| Compound | Space group | Case | Method | Result |
|---|---|---|---|---|
| Cu4Pd8ScY3 | Immm | - | BEEF-vdW | electronic DOS in a window of about ±0.4 eV centered on the Fermi energy 0.318 states/eV per atom |
| Pt4LiCu11 | Ama2 | far pair | DFT (PBEsol) | electronic DOS in a window of about ±0.4 eV centered on the Fermi energy 0.456 states/eV per atom; pair association energy (negative favors association) 0.019 eV |
| BiSn5Cu5Au | P1 | neutral interstitial Au (Au_i), 24-atom simulation cell | HSEsol | electronic DOS in a window of about ±0.4 eV centered on the Fermi energy 0.294 states/eV per atom |
| AlGaTa4C2 | Amm2 | - | DFT (r2SCAN) | electronic DOS in a window of about ±0.4 eV centered on the Fermi energy 0.319 states/eV per atom |
| Sr2ScTiO6 | C2/m | neutral O interstitial, 30-atom cell | DFT (PBEsol) | electronic DOS in a window of about ±0.4 eV centered on the Fermi energy 0.447 states/eV per atom; M_tot per cell 0.000 μB; maximum local spin moment 0.000 μB |
| WNb2Si3C6 | P3m1 | - | DFT (PBEsol) | electronic DOS in a window of about ±0.4 eV centered on the Fermi energy 0.287 states/eV per atom |
| RhCoAl2 | P4/mmm | - | vdW-DF-cx | electronic DOS in a window of about ±0.4 eV centered on the Fermi energy 0.404 states/eV per atom; spin polarisation of the electronic states near the Fermi level 1.46 %; maximum local spin moment 0.060 μB |
| ZrNi2Si2 | I4/mmm | Zn substituting for Ni, 1 in 10 | vdW-DF2 | electronic DOS in a window of about ±0.4 eV centered on the Fermi energy 0.503 states/eV per atom |